Simulation summary

WMoS2Se2 [Cm, No. 8], 2D form, 2-layer stack | PBE+D3(BJ) | E_vac − E_CBM: 4.03 eV
Ruddlesden-Popper Ba2ZrO4 [I4/mmm], (001) surface, 6.7 Å film | rigid-ion Morse (force field) | surface energy γ: 0.62 J/m2
GaAl5AsP5 [Pmm2, No. 25] | PBEsol | electron band mass: 0.31 m_0
beta-germanium nitride (0001) [P63/m, No. 176], 4.7-Å-thick slab | PBE | E_vac − E_CBM: 5.77 eV
In3GaSe4 [Pm, No. 6] | r²SCAN+D4 (remark: doubtful: it includes the strain energy of another functional's geometry) | formation energy from the elements: -0.65 eV/atom
Pb6S3Se2Te (100) [C2/m, No. 12], 6.4-Å-thick slab | PBEsol (remark: doubtful) | vacuum work function: 4.31 eV
In4Ga2As5P [Cm, No. 8] | LDA | cell volume per atom: 25.3 Å³/atom
Ta2Nb2As4Sb3P [Cm] | PBEsol | crystallographic density Dx: 9.035 g/cm^3 | mean distance to the closest neighbouring atom: 2.637 angstrom | unit cell dimension a: 9.688 angstrom | b: 3.456 angstrom | lattice constant c: 13.75 angstrom | interaxial angle β in the conventional cell: 96.81 °
AuAgIn [F-43m, No. 216] | PBEsol | formation energy from the elements: -0.06 eV/atom
NaNbS2 (10-10) [P63/mmc, No. 194], 5.9-Å-thick slab | HSE06@PBE | calculated Eg (direct): 0.787 eV
Cs2SnI6 [Fm-3m], (111) surface, 6.7 Å film | HSE03 | calculated band gap: 1.21 eV
RuCuAl4 [P4/mmm], neutral C interstitial, 24-atom cell, from the pure elements | PET-MAD-S 1.6 (machine-learned potential) | ΔEf: 0.72 eV